{"formula": "single Mo adatom at a close-packed step on Mo(110)", "xc": "PBEsol", "remark": "the same calculation in r2SCAN+rVV10 missed its lab check on metal adatoms", "E_ad at the lower side of the step edge (isolated-atom reference, negative = stable) [eV]": -6.529}
{"formula": "a single Cu adatom at a close-packed step of Ta(110)", "xc": "r2SCAN+rVV10", "remark": "this method missed its lab check on metal adatoms; the program warned about an electronic state; the slab's magnetism may be an artefact", "E_ad at the lower side of the step edge (isolated-atom reference, negative = stable) [eV]": -4.480}
{"formula": "single ruthenium adatom at the Bi-substituted A step (square microfacet) of Ru(0001), Bi in every third edge site", "xc": "r2SCAN+rVV10", "remark": "this method missed its lab check on metal adatoms; the adatom is metastable, as it's lower once it enters or rearranges the surface; functionals disagree on its spin; the slab's magnetism may be an artefact; the added element's arrangement is assumed", "E_ad at the lower side of the step edge (isolated-atom reference, negative = stable) [eV]": -6.308}
{"formula": "a single Rh adatom at an A step (with a square microfacet), with Al in every second site of its edge, of Rh(111)", "xc": "RPBE", "remark": "the same calculation in r2SCAN+rVV10 missed its lab check on metal adatoms; the added element's arrangement is assumed", "E_ad at the lower side of the step edge (isolated-atom reference, negative = stable) [eV]": -4.850}
{"formula": "a single Ag adatom at a close-packed step of Ag(100)", "xc": "RPBE", "remark": "the same calculation in r2SCAN+rVV10 missed its lab check on metal adatoms", "E_ad at the lower side of the step edge (isolated-atom reference, negative = stable) [eV]": -1.818}
{"formula": "one adsorbed silver atom at a step with a triangular microfacet (B type) on the (111) surface of copper", "xc": "r2SCAN+rVV10", "remark": "this method missed its lab check on metal adatoms", "E_ad at the lower side of the step edge (isolated-atom reference, negative = stable) [eV]": -3.270}
{"formula": "lone iridium adatom at a B step on Ir(111) whose edge has silver in every second site", "xc": "PBEsol", "remark": "the same calculation in r2SCAN+rVV10 missed its lab check on metal adatoms; the adatom is metastable, as it's lower once it enters or rearranges the surface; the added element's arrangement is assumed", "E_ad at the lower side of the step edge (isolated-atom reference, negative = stable) [eV]": -7.201}
{"formula": "Al/Al(111), single adatom at an A-type step with alternating Al and Ge edge atoms", "xc": "RPBE", "remark": "the same calculation in r2SCAN+rVV10 missed its lab check on metal adatoms; the adatom is metastable, as it's lower once it enters or rearranges the surface; the added element's arrangement is assumed", "E_ad at the lower side of the step edge (isolated-atom reference, negative = stable) [eV]": -2.890}